Calculated properties

P vacancy in InAlP2 (P-4m2) was studied in DD-RSH-CAM, where its (1-/2-) double acceptor level above the valence band equals 2.24 eV, its (1-/2-) double acceptor level below the conduction band equals 0.14 eV, its (2-/3-) triple acceptor level above the valence band equals 2.35 eV and its (2-/3-) triple acceptor level below the conduction band equals 0.03 eV. Interstitial Sb in SrZn2Sb2 (P-3m1) was studied in r2SCAN+rVV10 with HSE06 band edges (remark: further charges may be stable), where its (1+/1-) transition level above the valence band equals 0.16 eV and its (1+/1-) transition level below the conduction band equals 0.22 eV. B$_\text{Ge}$–V$_\text{Ge}$ in zinc-blende Si$_{0.5}$Ge$_{0.5}$ (F-43m, #216) (chemically ordered alloy) was studied in HSE06 (remark: B_Ge–v_Ge(-1) can rearrange into a lower defect; B_Ge–v_Ge(-2) can rearrange into a lower defect), where its (1-/2-) double acceptor level above the valence band equals 0.67 eV and its (1-/2-) double acceptor level below the conduction band equals 0.42 eV. Cl on O's site in CsOH·2H2O (Pca21) (site 4a at 0.2 0.19 0.69) was studied in r2SCAN with HSE06 band edges, where its (1+/1-) transition level above the valence band equals 4.58 eV and its (1+/1-) transition level below the conduction band equals 1.85 eV. Within HSE06, S$_\text{F}$ in tetragonal SrLa$_{2}$S$_{2}$F$_{4}$ (I4/mmm, #139) is found to have a (1+/1-) transition level above the valence band of 1.20 eV and a (1+/1-) transition level below the conduction band of 1.55 eV. H$_\text{i}$ in monoclinic Cu$_{2}$CdSiSe$_{3}$S (Cm, #8) was studied in r2SCAN with HSE06 band edges, where its (1+/1-) transition level above the valence band equals 0.94 eV and its (1+/1-) transition level below the conduction band equals 0.73 eV. O$_\text{P}$ in monoclinic ordered BeGeAs$_{1.5}$P$_{0.5}$ (C2, #5) was studied in HSE06, where its (1+/0) donor level above the valence band equals 0.08 eV, its donor ionization energy (1+/0) equals 1.24 eV, its acceptor ionization energy (0/1-) equals 0.76 eV, its (0/1-) acceptor level below the conduction band equals 0.56 eV, its (1-/2-) double acceptor level above the valence band equals 1.18 eV and its (1-/2-) double acceptor level below the conduction band equals 0.15 eV. Within r2SCAN with HSE06 band edges, Be$_\text{Si}$ in chalcopyrite BeSiAs$_{2}$ (remark: further charges may be stable) is found to have an acceptor ionization energy (0/1-) of 0.23 eV, a (0/1-) acceptor level below the conduction band of 1.43 eV, a (1-/2-) double acceptor level above the valence band of 0.52 eV and a (1-/2-) double acceptor level below the conduction band of 1.14 eV. Within r2SCAN with HSE06 band edges, N on Zn's site in MgZn2N2 (P-3m1) (remark: further charges may be stable) is found to have a (3+/0) transition level above the valence band of 0.42 eV, a (3+/0) transition level below the conduction band of 1.03 eV, an acceptor ionization energy (0/1-) of 0.87 eV and a (0/1-) acceptor level below the conduction band of 0.58 eV. Within HSE06, C$_\text{O}$ in monoclinic SrAl$_{4}$O$_{7}$ (C2/c, #15) (8f site, fractional coordinates 0.19, 0.45, 0.1) is found to have a (4+/2+) transition level above the valence band of 1.16 eV, a (4+/2+) transition level below the conduction band of 4.38 eV, a (1-/2-) double acceptor level above the valence band of 4.40 eV and a (1-/2-) double acceptor level below the conduction band of 1.14 eV. Within r2SCAN with HSE06 band edges, V$_\text{O}$ in LiNbO3-type LiTaO$_{3}$ (remark: further charges may be stable) is found to have a (2+/1+) double donor level above the valence band of 4.23 eV, a (2+/1+) double donor level below the conduction band of 1.16 eV, a (1+/0) donor level above the valence band of 4.55 eV and a donor ionization energy (1+/0) of 0.84 eV. Within DD-RSH-CAM, P$_\text{Ge}$ in orthorhombic Rb$_{3}$AuGe$_{4}$ (Pmmn, #59) (4f site at (0.55, 0.25, 0.56)) (remark: further charges may be stable) is found to have a (1+/0) donor level above the valence band of 1.46 eV and a donor ionization energy (1+/0) of 0.06 eV. Within HSE06, Mg on Dy's site in DyBi2O4I (P4/mmm) (remark: 4f levels left out) is found to have an acceptor ionization energy (0/1-) of 0.01 eV and a (0/1-) acceptor level below the conduction band of 2.15 eV. Within HSE06, F$_\text{S}$ in orthorhombic Mg$_{2}$ZnSe$_{2}$S (Cmc2$_{1}$, #36) is found to have a (1+/1-) transition level above the valence band of 2.75 eV and a (1+/1-) transition level below the conduction band of 0.79 eV. Hg-site La (LaHg) in Hg2Ge2AsP3 (No. 5) was studied in HSE06, where its (1+/0) donor level above the valence band equals 0.49 eV and its donor ionization energy (1+/0) equals 0.00 eV. S$_\text{F}$ in tetragonal NdSF (P4/nmm, #129) was studied in r2SCAN with HSE06 band edges (remark: further charges may be stable; 4f levels left out), where its (1+/1-) transition level above the valence band equals 0.93 eV and its (1+/1-) transition level below the conduction band equals 1.22 eV.